formula; system; theory; result
transition state of the gas-phase reaction MoO2(acac)2 + SiH(NH2)3 → MoH(O)(OSi(NH2)3)(acac)2; "singlet path; second reactant: a molecular model of a hydride on nitride; surface modeled: silicon nitride; acac: acetylacetonate"; ωB97X-D3(BJ); "d(Si–H) of the breaking bond 1.56 Å; Si–H Mayer BO (bond being broken) 0.56; r_Mo–H (forming bond) 1.91 Å; Mayer bond order of the forming Mo-H bond 0.39; r_Si–O (forming bond) 2.15 Å; Mayer bond order of the forming Si-O bond 0.36"
transition state for the gas-phase abstraction reaction SiH(CH3)3 + CH3 → Si(CH3)3 + CH4; S = 1/2 pathway; ωB97X-D3(BJ); "d(Si–H) of the breaking bond 1.63 Å; Si–H Mayer BO (bond being broken) 0.69; r_C–H (forming bond) 1.55 Å; Mayer bond order of the forming C-H bond 0.32"
first transition state in the aqueous cleavage of the Si-H bond of SiH2(SiH3)-H (a cluster model of silicon) by OH⁻ with N(CH3)4⁺; "3 further explicit waters, etchant at 1 mol/L, its parts already together, associative path; at this point: Si-O forms"; B3LYP-D4/C-PCM; "d(Si–H) for the bond to the leaving group 1.482 Å; magnitude of the unstable-mode frequency 98 cm^-1; length of the partially formed Si-O bond 2.342 Å; angle between the forming bond and the leaving-group bond 80 deg"
gas-phase protonolysis TS for SiH2I2 + HN(CH3)2 → SiHI2N(CH3)2 + H2; singlet pathway; ωB97X-D3(BJ); "d(Si–H) of the breaking bond 1.86 Å; Si–H Mayer BO (bond being broken) 0.48; d(H–N) of the breaking bond 1.28 Å; H–N Mayer BO (bond being broken) 0.38; r_Si–N (forming bond) 1.83 Å; Mayer bond order of the forming Si-N bond 0.81"
second transition state in the aqueous cleavage of the Si-H bond of SiH(NH2)2-H (a cluster model of hydrogen-rich nitride or polysilazane) by OH⁻; "3 further explicit waters, etchant at 1 mol/L, associative path; at this point: Si-H breaks"; B3LYP-D4/C-PCM; "d(Si–H) for the bond to the leaving group 2.396 Å; magnitude of the unstable-mode frequency 341 cm^-1"
intermediate in the aqueous oxidation of the Si-H bond of Si(SiH3)(OH)2-H (a cluster model of silicon) by H2O2 with HCl; "3 further explicit waters, etchant at 1 mol/L, its parts already together, multistep oxidation; at this point: adduct"; B3LYP-D4/C-PCM; d(Si–H) for the bond to the leaving group 1.474 Å
the product complex of the gas-phase ligand exchange SiH3N(CH3)2 + Ga(CH3)3 → SiH2(CH3)(N(CH3)2) + GaH(CH3)2; singlet; ωB97X-D3(BJ); "scissile Si–H bond distance 2.98 Å; bond order (Mayer) of the Si–H bond broken on going from reactants to products 0.03; scissile Ga–C bond distance 3.58 Å; bond order (Mayer) of the Ga–C bond broken on going from reactants to products 0.00; separation of the silicon and carbon atoms between which the reaction forms a bond 1.85 Å; MBO(Si–C) for the bond formed during the reaction 1.15"
third transition state in the aqueous cleavage of the Si-H bond of SiH(SiH3)(OH)-H (a cluster model of silicon) by OH⁻; "3 further explicit waters, etchant at 1 mol/L, associative path; at this point: H transfer"; B3LYP-D4/C-PCM; "d(Si–H) for the bond to the leaving group 3.374 Å; magnitude of the unstable-mode frequency 1203 cm^-1"